First-principles data

| crystal | symmetry | case | functional | remark | result |
|---|---|---|---|---|---|
| MgHgSn2P4 | I-4 | Mg on Hg's site, in the growth that favours it most | r2SCAN+rVV10 with HSE06 band edges | Its formation energy is below zero at every Fermi level, so either the crystal takes up this defect in bulk, or a competing phase that would limit it isn't listed | defect formation enthalpy with the Fermi energy at midgap -0.38 eV |
| Fe2CuGe2 | Pmma | (100) slab, terminated by half a layer of FeCu, with FeGe2 beneath | r2SCAN meta-GGA | - | work function φ 4.14 eV |
| 2H-aluminum nitride | - | substitutional gallium on the aluminum site paired with substitutional titanium on the aluminum site (Ga_Al–Ti_Al) | HSE06 hybrid DFT | shallow levels aren't counted | maximum stable defect charge q 1 e; lowest stable charge state -1 e |
| HfI4 | C2/c | Se on I's site, site 8f at 0.06 0.12 0.62 | HSE06 hybrid DFT | - | (+/0) defect level above the top of the valence band 0.67 eV; (+/0) defect level below the bottom of the conduction band 2.20 eV; (0/−) defect level above the top of the valence band 0.85 eV; (0/−) defect level below the bottom of the conduction band 2.02 eV |
| Dy2ZnS4 | Pnma | substitutional nickel on the zinc site (Ni_Zn) | HSE06 hybrid DFT | 4f levels left out | (+/0) defect level above the top of the valence band 0.13 eV; (+/0) defect level below the bottom of the conduction band 3.19 eV; (0/−) defect level above the top of the valence band 2.12 eV; (0/−) defect level below the bottom of the conduction band 1.20 eV |
| NiV2O6 (nickel metavanadate) | P-1 | (11-1) slab, terminated by 3 O, with Ni beneath | r2SCAN+U | - | local magnetic moment of the topmost Ni atoms 1.62 Bohr magnetons |
| Li2FeSiO4 (lithium iron silicate) | Pmn21 | (010) slab, terminated by 2 Li, with 2 O beneath | r2SCAN+U | - | isotropic part of the surface stress tensor (positive for tension) -0.2 N/m |
| TixHf1−xSi2 (x = 0.75) | Cmcm | chemically disordered alloy | r2SCAN meta-GGA | - | alloy mixing energy E_mix 14.1 meV per atom; interaction parameter of mixing Ω_mix 0.226 eV per shared site; D_calc 5.14 g/cm3; V/V_Vegard − 1 0.5 % |
| Li4NpO5 | I4/m | (001) slab, Li4NpO5-terminated, with Li4NpO5 beneath | r2SCAN meta-GGA | - | energy of occupied surface states above the valence band maximum 0.16 eV; E_CBM − E_SS (lowest unoccupied surface state) 0.37 eV; isotropic part of the surface stress tensor (positive for tension) 1.1 N/m |
| Ni2FeO2(BO3) ludwigite | - | (201) slab, terminated by half a layer of Ni, with 5 O beneath, from the bulk band edges | r2SCAN+U | - | IP 5.93 eV |
| Cu(BF4)2 (copper fluoroborate) | C2/m | (010) slab, terminated by 2 F, with CuB2F4 beneath | r2SCAN+rVV10 | - | surface energy σ 0.12 J m⁻² |
| Cd2GeP4 | Pnma | hydrogen in an interstitial position (H_i) | HSE06 hybrid DFT | - | (+/−) defect level above the top of the valence band 1.05 eV; (+/−) defect level below the bottom of the conduction band 0.22 eV |